amorphous Ga-Zn oxide (Ga:Zn = 1:1), O atom (bonded to 3 Ga at 1.84 to 2.01 Å), defect-free, quenched sample 4 | HSE06 on r²SCAN geometries (remark: such values missed their lab check; a learned potential made the glass) | ¹⁷O quadrupole coupling constant (C_Q): 5.21 MHz
β-Si$_3$N$_4$(0001) terminated with 6.0 NH$_2$ and 6.0 NH groups per nm², reaction N-H* + GeH4 → N-GeH3* + H2 (first ligand exchange), 1.50 nm² cell | r²SCAN+rVV10 (remark: this method missed its lab check on barriers) | barrier height ΔE‡ referenced to the adsorbed reactant state: 1.90 eV | relative energy of the TS (separated reactants = 0): 1.66 eV | ΔE‡_rev (adsorbed products → TS): 1.72 eV | overall energy barrier including desorption (largest rise from any state to a subsequent one): 1.90 eV